Computed values

Crystal & Space group & System & Method & Remark & Result \\
\hline
Ti2W & #139 & neutral W vacancy, 27-atom supercell & GGA-PBEsol & - & density of electronic states g(E) within roughly 0.4 eV on either side of the Fermi level 1.569 states/eV per atom \\
ordered Mg0.375Cd0.375Zn0.25S & #81 & Be-on-Mg substitution (site 1 of 2), 1-in-6 replacement & MS1 & doubtful: it includes the strain energy of another functional's geometry & substitution energy 1.1 eV \\
ScW(001) surface & #129 & film 7.5 angstroms in thickness & r2SCAN+SOC & - & workfunction 2.9 eV \\
Ti2RuAu(110) surface & #123 & film 10.7 angstroms in thickness & r²SCAN & - & nearest-neighbor distance averaged over all atoms 2.624 angstrom; slab thickness between the outermost nuclei 8.678 angstrom; shortest interatomic contact 2.504 angstrom \\
Ba2MgH6 & #225 & Ag-on-Mg substitution, 1-in-8 replacement & r²SCAN & - & unit-cell parameter a 8.094 angstrom; average distance from the dopant site to its 6 nearest neighbors 1.894 angstrom; per-atom volume change ΔV/V0 0.154 % \\
PuCu2Si2 & #139 & - & HSE03 & not the ground state & density of electronic states g(E) within roughly 0.4 eV on either side of the Fermi level 0.220 states/eV per atom; spin polarization near the Fermi level 6.73 %; largest atomic spin magnetic moment 4.752 μ_B \\
Ag2CdSiS3Te(010) surface & #8 & film 7.9 angstroms in thickness & HSE & - & electron affinity χ 3.9 eV \\
ordered MgS0.25Se0.75 & #31 & As-on-S substitution, 1-in-8 replacement & GGA-PBEsol & - & total spin moment per cell 1 μ_B; largest atomic spin magnetic moment 0.382 μ_B \\
TiSn2Pt2Se10 & - & neutral Se vacancy (next to 1 Sn and 2 Ti) in a sheet, 30-atom supercell & GGA-PBEsol & - & workfunction 4.8 eV \\
Sc2CdSnO6 & R3 & - & GGA-PBEsol & - & calculated width of the largest electronic gap close to EF 2.661 eV; calculated E_gap (HOMO-LUMO) 2.661 eV \\
Ca2Au2Al & - & (100) thin film, ~15 Å thick, indexed on the ordered crystal's axes, outermost Au replaced by Ag & HSE & - & calculated bandgap energy 0.0 eV \\
In2GaAs2Sb(100) surface & #119 & film 10.7 angstroms in thickness & r2SCAN+rVV10+SOC & doubtful: it includes the strain energy of another functional's geometry & surface energy 0.6 J m-2 \\
Zr2BTe & #194 & - & MS-PBEl & - & density of electronic states g(E) within roughly 0.4 eV on either side of the Fermi level 0.430 states/eV per atom \\
Mg2IrZn2(001) surface & #15 & film 6.6 angstroms in thickness & GGA-PBEsol & - & surface energy 1.3 J m-2 \\
Fe3As(111) surface & #221 & film 8.3 angstroms in thickness & WC & - & density of electronic states g(E) within roughly 0.2 eV on either side of the Fermi level 0.949 states/eV per atom; spin polarization near the Fermi level -5.32 %; largest atomic spin magnetic moment 2.311 μ_B \\
Ni3InBi & P-6m2 & (11-20) surface, 8.5 Å film & r²SCAN & - & nearest-neighbor distance averaged over all atoms 2.521 angstrom; slab thickness between the outermost nuclei 7.162 angstrom; shortest interatomic contact 2.463 angstrom \\